Formula; Symmetry; Case; Method; Atomic volume [Å³ per atom]
CdZn3SeTe3; R3m; at 2 GPa; revPBE0; 28.4
GeOs; P2₁3; -; DFT-HSE06; 14.5
BiS₃Sc; R3c; uniaxial strain ε = +0.8% along [1-100]; r²SCANh; 24.0
ISbSr₂; R-3m; -; revTPSS; 40.0
GeSi2; I-4m2; -2.4% uniaxial strain along [001]; Tersoff (force field); 20.7
NbTiZn₂; P4/mmm; uniaxial strain ε = -2% along [100]; PET-MAD-S 1.6 (machine-learned potential); 15.3
AcAgOTe; P4/nmm; -; DFT-HSE06; 23.7
Hf₂PZr₂; P-3m1; -; DFT-r2SCAN; 21.6